DFT results

formula, symmetry, system, functional, result
InPd2SiSr, #129, "neutral palladium self-interstitial, 30-atom cell", HSE06, electronic DOS in a window of about ±0.4 eV centered on the Fermi energy 0.411 states/eV per atom
Ga4O8Si (001), #12, 22.6 Å film, MACE-MPA-0 (machine-learned potential), surface energy per unit area 1.20 J/m2
As3In5P2 (100), #119, 8.5 Å film, LDA, electron affinity (EA) 4.32 eV
V5Pd7, C2/m, "(100) surface, 12.2 Å film", MEAM (force field), surface energy per unit area 2.26 J/m2